formula; symmetry; method; remark; lowest zone-center optical phonon frequency (negative if imaginary) [cm-1]
Ag₂GeSiS₄; Pmn2₁; PET-OMAD-S (machine-learned potential); -; 38.68
MgZr₂Sn; I4/mmm; MACE-MPA-0 (machine-learned potential); -; 106.1
Y₂PdAg; P4/mmm; PET-MAD-S 1.6 (machine-learned potential); -; 80.61
Sr₃Ca₄; I4/mmm; PBEsol; -; 51.73
Mg2Pd3As2; C2/m; MACE-MPA-0 (machine-learned potential); doubtful: it relaxed to a cell whose proportions differ from the given one's by over 8%; 74.47
Cr₂Pd₆Ni; Fmmm; PBEsol; not the ground state; 114.7
BaBiS₂F; P4/nmm; SevenNet-l3i5 (machine-learned potential); -; -99.44
Mg₄Rh₃Cu; I4/mmm; PBEsol; -; 95.16
HfAuIn; P6̄m2; PBEsol; -; 41.88
AgCdInSe₃; Cm; PBEsol; -; 28.20
VNi₂Zn; P4/mmm; PBEsol; -; 153.5
BaCaPb; P4/nmm; PBEsol; -; 42.58